First-principles data

| Crystal | Case | Method | Barrier through the crystal [RT] | Log10 of the Henry constant in mmol/(g bar) |
|---|---|---|---|---|
| SiO$_2$ zeolite TON at 270 K and 1 bar | Kr alone | VASP (PBE-D3) | 0.784 | 1.28 |
| AlPO$_4$ with the LAU topology at 270 K and 1 bar | Kr alone | VASP (PBE-D3) | 5.78 | 1.36 |
| GeO$_2$ with the LAU topology at 194 K and 1 bar | Kr alone | VASP (PBE-TS) | 14.2 | 2.94 |
| SiGeO$_4$ with the LAU topology at 235 K and 3 bar | Kr alone | Our DFT code (PBE-D4) | 7.41 | 2.44 |